First-principles data

At the Stillinger-Weber (force field) level, ordered HgS0.25Se0.75 [Pm, no. 6] shows a bulk modulus of 55 GPa.